Calculated properties

We ran r2SCAN on HSE06 geometries on a fluorine–gold defect pair (F_{i}–Au_{Si}) in Si (charge 0, spin 1, about Cs symmetry, nucleus: F with 1 Si at 1.62 Å, part of the defect, 3.01 Å from the atom with the most spin) (remark: the ground state is unsure) and found that its net spin on the atom (in its Voronoi cell) is 0.024 electrons.

When an oxygen–silicon defect pair (O_{i}–Si_{N}) in beta-Si3N4 (charge 0, spin 1/2, on the N site with 3 Si at a mean 1.74 Å, about C1 symmetry, nucleus: Si with 1 O at 1.65 Å and 3 N at 1.70 to 1.81 Å, 2.64 Å from the atom with the most spin) is calculated with DD-PBE0 on HSE06 geometries (remark: this charge is never the stable one), the net spin on the atom (in its Voronoi cell) is 0.040 electrons.

When a hydrogen–nitrogen defect pair (H_{i}–N_{O}) in monoclinic HfO2 (P21/c, monoclinic) (charge -1, spin 1/2, on the O site with 3 Hf at a mean 2.08 Å, about C1 symmetry, nucleus: Hf with 7 O at 2.02 to 2.26 Å, 3.31 Å from the atom with the most spin) is calculated with PBEsol on HSE06 geometries (remark: this charge is never the stable one), the net spin on the atom (in its Voronoi cell) is 0.071 electrons.

We ran r2SCAN on HSE06 geometries on a silicon–carbon divacancy (v_{Si}–v_{C}) in 4H-SiC (4H polytype, charge -1, spin 1/2, on the quasi-cubic site of C and the quasi-cubic site of Si, about Cs symmetry, nucleus: C with 3 Si at 1.78 to 1.81 Å, 3.31 Å from the atom with the most spin, mean of 2 alike) and found that its net spin on the atom (in its Voronoi cell) is 0.101 electrons.

When a gallium–boron defect pair (Ga_{Si}–B_{Si}) in alpha-quartz SiO2 (charge -1, spin 1/2, about C1 symmetry, nucleus: Si with 4 O at 1.59 to 1.63 Å, 3.77 Å from the atom with the most spin) is calculated with DD-PBE0 on HSE06 geometries, the net spin on the atom (in its Voronoi cell) is 0.000 electrons.